{"formula": "BaLaF5", "sg": "C2/c", "xc": "r2SCAN meta-GGA", "stiffness coefficient c46 [GPa]": 11.7}
{"formula": "CrMnGaC", "sg": "P-3m1", "xc": "r2SCAN meta-GGA", "stiffness coefficient c11 [GPa]": 295, "stiffness coefficient c12 [GPa]": 79.0, "stiffness coefficient c13 [GPa]": 86.1, "stiffness coefficient c33 [GPa]": 297, "stiffness coefficient c44 [GPa]": 121, "stiffness coefficient c14 [GPa]": -3.2}